First-principles data

originally adsorbate-free Ge(100) with buckled dimer rows in p(2×2) order, with 1.6 S nm⁻² added by adsorption, reaction H2S(g) → S(surface) + H2(g), 1.28 nm² surface cell | RPBE//r²SCAN+rVV10 (remark: r2SCAN+rVV10 missed its lab check on metals; a rebuilt layer, which a real surface needn't reach) | mean reaction energy between zero coverage and this coverage -0.69 eV